DFT results

Calculations on substitutional As on the Se site in Nb2Pt3S8Se2 (P-3m1) (on 1 of 6 sublattice sites) with r2SCAN+SOC (remark: doubtful: it includes the strain energy of another functional's geometry) yield a substitution energy of 0.70 eV.
With HSE, we obtain for AuGaS2 (R-3m) a volume of 20.3 Å³ per atom.
Calculations on Sc6Au5Ga (Cmmm) with MACE-MPA-0 (machine-learned potential) (remark: without LO-TO splitting) yield a top optical phonon of 203 cm⁻¹.
Calculations on Fe7PtNi6 (P4/mmm) with SCAN+rVV10 yield a density of states within about 0.4 eV of the Fermi level of 0.622 states/eV per atom, a spin polarisation near the Fermi level of -53.42 % and a largest spin moment on one atom of 2.937 μB.
Calculations on Rh3Ni2Pt2 (Cmcm) with r²SCAN (remark: doubtful) yield an energy of formation of -0.04 eV per atom.
Calculations on Al2S2Te (C2/m) with SevenNet-l3i5+D3(BJ) (machine-learned potential) yield a shear modulus (Hill average) of 16.58 GPa, a Young's modulus (Hill average) of 42.02 GPa, a highest zone-centre vibration of the computed cell of 456.1 cm⁻¹ and a Poisson's ratio (Hill average) of 0.267.
With MACE-MPA-0 (machine-learned potential), we obtain for Ta8V3Mo (I4mm) a transverse speed of sound in a polycrystal of 1.770 km/s and an elastic Debye temperature of 232.7 K.
Calculations on the (110) surface of rock-salt GaN (Fm-3m) (4.5 Å film) with GGA-PBEsol (remark: doubtful) yield a work function of 4.81 eV. Experiment gives GaN (P63mc) a work function of 4.1 eV.
With HSE, we obtain for a (100) film of Co2PtNi3Al6 (about 12 Å thick ({102} on the underlying tetragonal axes)) a calculated band gap of 0.00 eV.
Calculations on a neutral N interstitial in VNi3Se4 (P-43m) (32-atom cell, from the pure elements) with MACE-MPA-0 (machine-learned potential) yield a defect formation energy of 1.36 eV.
With HSE, we obtain for FrScSe2 (P6_3/mmc) a lattice constant a of 4.064 Å, a lattice constant c of 16.75 Å, a density of 5.904 g/cm³, a mean distance to the nearest neighbour of 2.970 Å and a shortest distance between two atoms of 2.758 Å.
With r²SCAN, we obtain for Sc2Se3 (scandium(III) selenide) (P-31c) a calculated widest gap near the Fermi level of 1.266 eV and a calculated gap between filled and empty levels of 1.266 eV. When Sc2Se3 (Fddd) is measured, the band gap is 2.13 eV.
With r²SCAN, we obtain for substitutional Cu on the Al site in Fe2Al3Si (Fd-3m) (on 1 of 12 sublattice sites) a lattice constant a of 10.63 Å, a mean distance from the doped site to its 14 nearest neighbours of 2.737 Å and a change in volume per atom of -1.066 %.
With SevenNet-l3i5 (machine-learned potential), we obtain for substitutional Pb on the Ag site (site 2 of 3) in Ag5Cu3 (P4/mmm) (on 1 of 20 sublattice sites) a substitution energy of 0.48 eV.
Calculations on a (11-20)-oriented surface of Ti2Ni3Si4 (P-3m1) (t_film = 7.6 Å) with HSE12s yield a calculated band gap of 0.00 eV.
Calculations on Sn3Ge3Se5Te (P3m1) with MVS yield a calculated gap between filled and empty levels of 0.142 eV.
Calculations on substitutional Nb on the Ge site (6-fold site) in monoclinic CaGe2O5 (on 1 of 8 sublattice sites) with BLYP yield a net spin moment of the cell of 0.944 μB and a largest spin moment on one atom of 0.737 μB.
Calculations on Sc6CuSe2 (P-62m) with MACE-MPA-0 (machine-learned potential) yield a shear modulus (Hill average) of 37.91 GPa, a Young's modulus (Hill average) of 97.23 GPa, an elastic constant C11 of 119.3 GPa, an elastic constant C12 of 58.07 GPa, an elastic constant C13 of 53.38 GPa and an elastic constant C33 of 103.9 GPa.
Calculations on substitutional F on the O site in La4Cu2O (I4/mmm) (on 1 of 5 sublattice sites) with r2SCAN+D4 yield a substitution energy of 0.53 eV.
With HSE, we obtain for a (10-10)-oriented surface of AuSn2Sb (R-3m) (t_film = 6.1 Å) a density of states within about 0.2 eV of the Fermi level of 0.303 states/eV per atom.
With HSE, we obtain for a (110)-oriented surface of MgZrPd2 (Fm-3m) (t_film = 9.2 Å) a calculated band gap of 0.00 eV.
Calculations on Sc2SbS (Pmmn) with GGA-PBEsol yield a calculated band gap of 0.00 eV.
With GGA-PBEsol, we obtain for Ti4CrAlN2 (P-6m2) a transverse speed of sound in a polycrystal of 4.309 km/s and an elastic Debye temperature of 614.1 K.
Calculations on Ti3VO8 (Immm) with HSE yield a net moment of 0.08 μB per atom.
With SOGGA, we obtain for a (10-11)-oriented slab of ZrGe2O6 (~12 Å thick, indexed on the ordered crystal's axes) an ionization potential of 7.02 eV.
Calculations on Lu substituting for Sc in Sc2RuNi (Fm-3m) (1 in 16) with TM yield a density of states within about 0.4 eV of the Fermi level of 0.452 states/eV per atom.
With HISS+SOC, we obtain for a (100)-oriented slab of HgZnS2 (~10 Å thick, indexed on the ordered crystal's axes) an electron affinity of 4.06 eV.
With r²SCAN, we obtain for Y4Bi3PS4 (I-42m) a calculated band gap of 0.00 eV.
Calculations on a neutral Mg-on-Sb antisite (5-fold site) in MgLa2Ni4Sb3 (P-4m2) (30-atom cell, from the pure elements) with GGA-PBEsol yield a defect formation energy of 2.25 eV.
With GGA-PBEsol, we obtain for a (100)-oriented surface of Ga3P2As (C2/m) (t_film = 11.8 Å) a surface energy of 0.78 J/m².
With HISS, we obtain for CaPtF6 (R-3) (remark: doubtful: it relaxed to a cell whose proportions differ from the given one's by over 8%) a calculated widest gap near the Fermi level of 6.281 eV and a calculated gap between filled and empty levels of 6.281 eV.
Calculations on Hg substituting for Ga (next to 2 Al and 3 Ga) in LaGa6Al (P4/mmm) (1 in 24) with r²SCAN yield a substitution energy of 0.30 eV.